Computed values

Within MS0, Zr on the Sc site (ZrSc) in rhombohedral KNa2ScBr6 in R3, #146 (sublattice concentration 1/4) is found to have a net spin moment of the cell of 0.999 μB and a largest spin moment on one atom of 0.738 μB. P substituting for O (site 3 of 4) in Ba2WO5 in Pnma (1 in 20) was studied in DFT-PBEsol (remark: doubtful), where its net spin moment of the cell equals 0.500 μB and its largest spin moment on one atom equals 0.215 μB.